Computed values

At the DD-PBE0 on HSE06 geometries level, vanadium substituting for Ge in argutite (GeO2) (charge 0, spin 1/2, about D2h symmetry, nucleus: V with 6 O at 1.91 to 1.92 Å, part of the defect and with the most spin) (remark: transition-metal guests' couplings missed their lab check; the orbital term is left out, and may be large) shows an isotropic ⁵¹V hyperfine coupling a of -107 MHz and an axial ⁵¹V hyperfine coupling b (A∥ = a + 2b) of -109 MHz. According to DD-PBE0 on HSE06 geometries, vanadium substituting for Hf in m-HfO2 (charge 0, spin 1/2, about C1 symmetry, nucleus: V with 7 O at 1.84 to 2.34 Å, part of the defect and with the most spin) (remark: transition-metal guests' couplings missed their lab check; the orbital term is left out, and may be large) has an isotropic ⁵¹V hyperfine coupling a of -131 MHz and an axial ⁵¹V hyperfine coupling b (A∥ = a + 2b) of 98.6 MHz. According to DD-PBE0 on HSE06 geometries, vanadium substituting for In in c-In2O3 (charge 0, spin 1, on the In site with 6 O at a mean 2.19 Å, about C2 symmetry, nucleus: V with 6 O at 2.02 to 2.15 Å, part of the defect and with the most spin) (remark: transition-metal guests' couplings missed their lab check; the orbital term is left out, and may be large) has an isotropic ⁵¹V hyperfine coupling a of -130 MHz and an axial ⁵¹V hyperfine coupling b (A∥ = a + 2b) of 20.0 MHz. At the r2SCAN on HSE06 geometries level, Mg on Si's site next to vanadium (V, which isn't a vacancy) on Si's site in 4H-SiC (P63mc) (4H polytype, charge +1, spin 1, on the hexagonal site of Si and the quasi-cubic site of Si, about Cs symmetry, nucleus: V with 4 C at 1.82 to 1.97 Å, part of the defect, 3.82 Å from the atom with the most spin) (remark: transition-metal guests' couplings missed their lab check) shows an isotropic ⁵¹V hyperfine coupling a of 1.75 MHz and an axial ⁵¹V hyperfine coupling b (A∥ = a + 2b) of 0.47 MHz. At the PBEsol on HSE06 geometries level, vanadium substituting for Zn in wurtzite ZnO (charge +1, spin 1, about C3v symmetry, nucleus: V with 4 O at 1.91 to 1.92 Å, part of the defect and with the most spin) (remark: transition-metal guests' couplings missed their lab check; the orbital term is left out, and may be large) shows an isotropic ⁵¹V hyperfine coupling a of -90.3 MHz and an axial ⁵¹V hyperfine coupling b (A∥ = a + 2b) of 7.27 MHz.